formula, space group, theory, spin-fluctuation repulsion parameter μₛ
Na₃SrNb₄O₁₂, Im3̄, DFT (LDA), 0.08